We ran SG4 on tetragonal Ta-Nb-Ga compound Ta4NbGa3 in I4/mmm and found that its reflectivity at 589 nm is 57.06 %, its index of refraction at 589 nm is 3.438, its index of refraction at 193 nm is 1.820 and its optical extinction coefficient at a wavelength of 193 nm is 2.472.